DFT results

Calculations on the reaction O-SiH2(NEt2)* + H → O-SiH2* + HNEt2 (ligand's removal by a hydrogen atom; following O-H* + SiH2(NEt2)2 → O-SiH2(NEt2)* + HNEt2; the grafted Si is bonded to one O of the surface) on α-cristobalite SiO2(101) with 4.9 single Si-OH groups per nm² (lateral cell area of 1.63 nm²) with rev-vdW-DF2//r²SCAN+rVV10 (remark: not checked against measurements) yield an E_rxn (separated products vs. separated reactants) of 0.15 eV.